First-principles data

Q: What does MACE-MPA-0+D3(BJ) (machine-learned potential) give for Li2GaBS4 (I-4) (remark: without LO-TO splitting)?
A: The highest phonon wavenumber at q = 0 (without LO–TO splitting) is 611 cm-1.

Task: estimate the MACE-MPA-0 (machine-learned potential) result for InGaAl2N4 (C2/m) (pressure: 4 GPa) (remark: without LO-TO splitting).
Answer: highest phonon wavenumber at q = 0 (without LO–TO splitting) 677 cm-1

Task: estimate the GGA-PBEsol result for ScIn6GaN8 (P3m1) (remark: without LO-TO splitting).
Answer: highest phonon wavenumber at q = 0 (without LO–TO splitting) 656 cm-1

Q: What does PBEsol+D3(BJ) give for CsLi5Bi2 (P3m1) (remark: without LO-TO splitting)?
A: The highest phonon wavenumber at q = 0 (without LO–TO splitting) is 458 cm-1.